DFT results

DD-RSH-CAM run on α-As2Se3, chromium in an interstitial position (remark: the guest may have taken a host atom's site) finished: distance from the Cr atom to its nearest neighbour, Se (charge -2) = 2.52 Å